Computed values

Compound  Symmetry  System  Theory  Remark  Result
cubic yttrium(III) oxide  Ia-3  hydrogen-hydrogen pair (H_{i}–H_{i}), charge 0, C1 symmetry, atom: the defect's H nearest to Y, with 4 Y and 6 O as neighbours  DFT-r2SCAN  the structure may be metastable in r2SCAN  largest principal self-force constant with all other atoms frozen 5.55 eV/Å²; second-largest eigenvalue of the single-atom Hessian (all other atoms frozen) 4.72 eV/Å²; on-site force constant along the softest direction (all other atoms fixed) 3.26 eV/Å²; harmonic ZPE(H) − ZPE(D) 59 meV
H3O⁺-assisted cleavage of the Hf–O bond by HF in water for the Hf(OH)F2-OHf(OH)3 cluster model of HfO2  -  3 additional explicit water molecules, 1 M preassociated etchant, incoming ligand binds to the metal first  r2SCAN-D4/SMD//B3LYP-D4  this method missed its lab check; includes the metal's uptake of water; the metal may hold too few waters; forms with a further bridge, which can be much lower, were left out  Gibbs free energy of association of the separated reactants into the reactant complex at 25 °C -155.4 kJ mol⁻¹; G_rel of the 1st intermediate (intact bond, new metal-bound group other than H2O, T = 25 °C, referenced to separated reactants) -187.4 kJ mol⁻¹; ΔG‡ of TS2 (2 H transfers) measured from the separated reactants at 25 °C -151.6 kJ mol⁻¹; ΔG(separated reactants → Int2) at 25 °C, with the bond still intact and a new ligand other than water on the metal -194.5 kJ mol⁻¹; TS3 free energy vs. free reactants (Hf-O bond rupture, 25 °C) -137.1 kJ mol⁻¹; ΔG(separated reactants → product complex) at 25 °C -181.9 kJ mol⁻¹
threefold-coordinated Si atom with one dangling bond and three O neighbours, near the interface between SiO2 and Si(001)  -  3.1 Å into the amorphous SiO2 from interface 1, total charge 0, reaction: Si• + HF → Si-F + H  DFT-HSE06  one path at one site in one model; not checked against measurements  formation energy of the initial state from the neutral dangling bond and gas-phase HF -0.31 eV; ETS relative to neutral DB + HF(g) 0.63 eV; asymptotic reaction energy (separated reactants to separated products) -1.07 eV
titanium disilicide  Fddd  phosphorus in an interstitial position (P_{i}), another low-energy configuration, substitutional P on the Si sublattice with the ejected Si left off-lattice, P with 5 Ti and 8 Si neighbors and 0.04 Å from the closest Si site of the perfect crystal  DFT-r2SCAN  -  net Bader charge of phosphorus -1.16 e; volume of the P atom's Bader basin 17.6 Å³